DFT results

With r2SCAN+U, we obtain for LiInUCl6 (P-31c, No. 163) an E_VBM − E_VBM(opposite spin) of 0.33 eV and an energy of the other spin channel's band edge above the conduction band minimum of 0.93 eV.
With r²SCAN, we obtain for Tl2Zn3TcF12 (R-3m) an E_VBM − E_VBM(opposite spin) of 0.04 eV and an energy of the other spin channel's band edge above the conduction band minimum of 1.16 eV.